Simulation summary

Calculations on the recoil ejection of H3O from the surface of α-cristobalite SiO₂(101) with 4.9 single silanols per nm² after addition of 2.5 HCl per nm² (kick along the outward normal to the group H3O as a whole, which has no covalent bonds to the surface and whose O lies 0.99 Å below the highest atom, 1.63 nm² cell at 0 K, one trajectory after a recoil of 1.678 eV, the departing fragment being the kicked atoms with any ligands that hung on them, less any that have broken away) with r2SCAN molecular dynamics (remark: may be off, as the trajectory didn't conserve energy well) yield a maximum backward pull on the departing fragment of 2.25 eV/Å and a height gained by the departing fragment at the maximum pull-back force of 5.01 Å.
Calculations on the recoil ejection of HfBr from the surface of hydroxylated monoclinic HfO2(001), with 7.6 bridging OH per nm², then modified (OH replaced by Br: 3.8 per nm²) (kick along the outward normal to the group HfBr as a whole with ligands that it shared with its neighbours, which has 5 Hf-O and 1 Br-Hf bonds to the surface and whose Hf lies 2.60 Å below the highest atom, 1.06 nm² cell at 0 K, one trajectory after a recoil of 11.91 eV, the departing fragment being the kicked atoms with any ligands that hung on them, less any that have broken away) with r2SCAN molecular dynamics (remark: may be off, as the trajectory didn't conserve energy well) yield a maximum backward pull on the departing fragment of 5.84 eV/Å and a height gained by the departing fragment at the maximum pull-back force of 0.59 Å.